First-principles data

ScZrPd<sub>2</sub> (#123)
functional: r²SCAN
Re ε<sub>r</sub> at 633 nm wavelength: -8.7
imaginary part of the dielectric function at 633 nm: 7.7

HfTaMoO<sub>6</sub> (#163)
functional: r2SCAN+U
electron DOS mass m<sub>de</sub>: 5.2 m₀
effective density of states in the conduction band at 300 K: 3e+20 cm⁻³
E(next same-spin CB) − E(lowest CB): 0.00 eV
hole effective mass: 13 m₀
m*<sub>DOS</sub>,h: 19 m₀
effective density of states in the valence band at 300 K: 2e+21 cm⁻³

Sc6SnGe2S3 (C2/m)
functional: r²SCAN
C<sub>abs</sub>/V of a small sphere in water (400–700 nm): 18 μm²/μm³
C<sub>abs</sub>/V of a small sphere in water (700–1350 nm): 6.9 μm²/μm³

AcTeI (#59)
functional: r2SCAN+rVV10
nearest-neighbour Ac–I distance: 3.29 angstrom
nearest-neighbour Ac–Te distance: 3.29 angstrom

Sc<sub>6</sub>RuIr<sub>5</sub> (#65)
functional: r²SCAN
C11: 294 GPa
C12: 121 GPa
C13: 116 GPa
C22: 294 GPa
C23: 116 GPa
C33: 299 GPa

HfTe<sub>2</sub>S<sub>6</sub> (#12)
functional: r2SCAN+rVV10 shifted to the HSE06 gap
calculated absorption onset relative to the band gap: 0.17 eV
E<sub>onset</sub> (direct absorption, α = 10/μm): 2.00 eV
coefficient of direct absorption for 589 nm light: 15 per μm
ideal solar cell efficiency η (thickness L = 0.5 μm, direct absorption): 26.7 %

V3Cr2Ga (P4/mmm)
functional: r²SCAN
avg. Im ε<sub>inter</sub> for λ from 800 to 2500 nm: 30

BaCuSbTe<sub>3</sub> (#11)
functional: r2SCAN+rVV10
band gap pressure coefficient: 54.6 meV/GPa
calculated derivative of the band gap with respect to ln V: -1.97 eV
calculated slope of the minimum direct gap vs. ln(V/V<sub>0</sub>): -2.20 eV
modulus of hydrostatic compression: 36.1 GPa

C<sub>6</sub>H<sub>12</sub>CuN<sub>6</sub>O<sub>10</sub> (#2)
functional: r2SCAN+rVV10
ΔH<sub>f</sub>: -0.53 eV per atom

Sr5La5CuNi4O20 (P1)
functional: r2SCAN+U
average QTAIM atomic volume of Sr: 15.9 Å³
average QTAIM atomic volume of La: 17.8 Å³
average QTAIM atomic volume of Cu: 7.6 Å³
average QTAIM atomic volume of Ni: 7.2 Å³
average QTAIM atomic volume of O: 12.6 Å³

CuFeO (#129)
functional: r²SCAN
magnetic moment: 0.00 Bohr magnetons per atom

Cu<sub>14</sub>ZnSi (#38)
functional: r²SCAN
N_3d(E<sub>F</sub>) of Cu in states/(eV·Cu atom): 0.11
N_3d(E<sub>F</sub>) of Zn in states/(eV·Zn atom): 0.012
N_3p(E<sub>F</sub>) of Si in states/(eV·Si atom): 0.45

K<sub>2</sub>Y<sub>2</sub>NpS<sub>6</sub> (#12)
functional: r2SCAN+rVV10
average QTAIM atomic volume of K: 21.8 Å³
average QTAIM atomic volume of Y: 14.5 Å³
average QTAIM atomic volume of Np: 19.0 Å³
average QTAIM atomic volume of S: 34.3 Å³

Ni<sub>4</sub>PdN (#15)
functional: r²SCAN
electric field gradient V<sub>zz</sub> at N: -0.78 ×10²¹ V/m²
asymmetry parameter of the electric field gradient at N: 0.51
magnitude of C<sub>Q</sub>(N): 0.383 MHz
highest nuclear quadrupole resonance frequency of nitrogen: 0.337 MHz

K<sub>2</sub>O<sub>2</sub> (#64)
functional: HSE06
calculated electronic band gap: 4.12 eV

FeRh2Se4 (Cm)
functional: r²SCAN
ρλ along the worst axis: 189 ×10⁻¹⁶ Ω m²